When the (100) Rh2InSn surface (I4/mmm, #139) (6.5-Å-thick slab) is calculated with DFT-PBEsol, the DOS near EF (about ±0.2 eV) is 0.700 states/eV per atom.
We ran MS-B86bl on the (100) TiPtSi2 surface (Pmn2_1, #31) (10.0-Å-thick slab) and found that its DOS near EF (about ±0.2 eV) is 0.457 states/eV per atom.
When VHfTaC3 (I4mm, #107) is calculated with SOGGA, the DOS near EF (about ±0.2 eV) is 0.481 states/eV per atom.
When the (110) surface of Sc3BC3 (P4/mmm) (11.7 Å film) is calculated with r2SCAN+rVV10, the DOS near EF (about ±0.2 eV) is 0.190 states/eV per atom.
We ran v2-sregTM on the (10-11) Mg3Zr2 surface (R-3m, #166) (11.0-Å-thick slab) and found that its DOS near EF (about ±0.2 eV) is 0.856 states/eV per atom.
We ran DFT-PBEsol on a (311) film of purple gold (t ≈ 13 Å, outermost Al atoms replaced with Sn) and found that its DOS near EF (about ±0.2 eV) is 0.380 states/eV per atom.
When a (110) film of HfCu2In (about 9 Å thick, with Co for the outermost Cu) is calculated with DFT-r2SCAN, the DOS near EF (about ±0.2 eV) is 0.719 states/eV per atom and the electron spin polarization in an energy window around EF is -37.71 %.
We ran r2SCAN+D3(BJ) on the (010) surface of AgCu5 (Amm2) (3.9 Å film) and found that its DOS near EF (about ±0.2 eV) is 0.281 states/eV per atom.